Hf3ZrTi2N6 [P1], neutral N vacancy (next to 2 Hf, 2 Ti and 2 Zr), 36-atom cell, from the pure elements; PET-OMAD-S (machine-learned potential); formation energy E_f: 3.11 eV
Sr2Pt4Zn3In [#115], neutral strontium-on-platinum antisite (site 1 of 3), 30 atoms per supercell, pure elements as reference; r2SCAN; formation energy E_f: 2.41 eV
Ti2W4CN5 [#156], neutral titanium vacancy (next to 6 N), 48 atoms per supercell, pure elements as reference; r2SCAN; formation energy E_f: 2.92 eV
PdNb2S2Se4 [#12], neutral oxygen in an interstitial position, 27 atoms per supercell, pure elements as reference; r²SCAN+rVV10; formation energy E_f: -0.45 eV